Simulation summary

compound	system	method	remark	minimum segregation energy over all sites, relative to a substitutional site in bulk HfO₂ (negative if bound) [eV]
monoclinic HfO₂ (011) twin boundary, Zr on Hf site	q = 0, boundary area per solute 1.13 nm²	HSE06	not checked against measurements	-0.06